crystal; space group; method; mean atomic volume [Å³/atom]
Lu2PtAg intermetallic; No. 123; SCAN; 20.3